Computed values

Sr₄Sn₃Si [Pmm2] by r2SCAN → density of electronic states g(E) within roughly 0.2 eV on either side of the Fermi level 0.354 states/eV per atom
Hg₄SrAs₂ [R3̄m] by PBEsol+D3(BJ) → density of electronic states g(E) within roughly 0.2 eV on either side of the Fermi level 0.313 states/eV per atom
NbTaInC [P3̄m1] by HSE06 → density of electronic states g(E) within roughly 0.2 eV on either side of the Fermi level 0.331 states/eV per atom, Hill-averaged shear modulus G_H 115.8 GPa, VRH-averaged elastic modulus E 286.8 GPa, elastic stiffness coefficient c11 332.0 GPa, elastic stiffness coefficient c12 87.25 GPa, elastic stiffness coefficient c13 124.6 GPa
C₂GeSi [R3m], -1% biaxial strain in the (0001) plane by rev-vdW-DF2 → density of electronic states g(E) within roughly 0.2 eV on either side of the Fermi level 0.229 states/eV per atom, strain energy per atom 3.131 meV per atom, direction-averaged in-plane stress σ_ip (positive for tension) -4.099 GPa